Simulation summary

1. As2Se3, sheet: MACE-MPA-0 (machine-learned potential) wavenumber of the lowest-lying optical phonon at the Brillouin zone centre (negative if imaginary) 35.50 cm-1
2. FeMn2TiO6 (R3): DFT-LDA magnetic moment per atom 0.6 Bohr magnetons per atom
3. MnGa2Al6 (P-62m), -2% strain applied along the [0001] axis: mBEEF electronic density of states near the Fermi level (within about 0.2 eV) 0.284 states/eV per atom, strain energy 1.218 meV/atom, tension-positive uniaxial stress -2.135 GPa
4. Au5Cu3 (I4mm): HSE03 volume 16 Å³ per atom